Simulation summary

GFN1-xTB (tight binding) run on C3GeSi6 [R3m, rhombohedral], at 3 GPa (remark: doubtful: the cell's symmetry or starting geometry may have kept it from a lower structure) finished: near-Fermi-level density of states (DOS, window half-width ≈ 0.2 eV) = 0.347 states/eV per atom
DFT-PBEsol run on Mo6TaZr [Amm2, orthorhombic] finished: arithmetic mean of the Voigt and Reuss shear moduli = 95.88 GPa, aggregate Young's modulus Y (VRH) = 253.9 GPa, Hill-averaged Poisson ratio = 0.324, longitudinal wave velocity of the polycrystalline aggregate = 5.806 km/s, aggregate shear-wave velocity VS = 2.963 km/s, Debye temperature from elastic constants = 391.3 K
DFT-PBEsol run on SiW [P2_13, cubic] finished: bulk modulus B0 = 251 GPa
DFT-PBEsol run on Ir7Al3 [C2/m] finished: near-Fermi-level density of states (DOS, window half-width ≈ 0.2 eV) = 0.532 states/eV per atom
hybrid DFT (HSE06) run on AgCr3Se8 [C2/m, monoclinic], spins ferromagnetic finished: calculated energy band gap = 0.00 eV
DFT-PBEsol run on Fe8Li3ZnGe4 [I4/mmm] finished: enthalpy of formation = 0.10 eV atom⁻¹
CHGNet 0.3.0 (machine-learned potential) run on ordered LiTaSe0.5Te1.5 [P3m1, trigonal], at 4 GPa finished: arithmetic mean of the Voigt and Reuss shear moduli = 21.66 GPa, aggregate Young's modulus Y (VRH) = 59.03 GPa, elastic stiffness constant C11 = 96.70 GPa, elastic stiffness constant C12 = 63.22 GPa, elastic stiffness constant C13 = 57.46 GPa, elastic stiffness constant C33 = 95.50 GPa
hybrid DFT (HSE06) run on tantalum disilicide [Pnma, orthorhombic] finished: calculated energy band gap = 0.00 eV [lab value: TaSi2 (P6222): band gap = 0 eV (a metal, no gap)]